Calculated properties

## amorphous InGaZnO4 of low density (5.53 g/cm³), O atom (neighbours Ga at 1.84 Å (which has 4 O), Zn at 2.05 Å (4 O), Zn at 2.14 Å (4 O), Zn at 2.21 Å (5 O)), defect-free, quenched sample 5, 1 eV broadening, energy scale calibrated to ZnO's measured peak
LAK with a full core hole on r²SCAN geometries results
remark: not checked against measurements; a learned potential made the glass
peak absorption cross section at the oxygen K edge (1st peak out of 3): 0.86 Mb
cross section at the 2nd of 3 maxima in the O K-edge NEXAFS: 0.83 Mb
absolute height of the 3rd of 3 oxygen K-edge absorption peaks: 0.34 Mb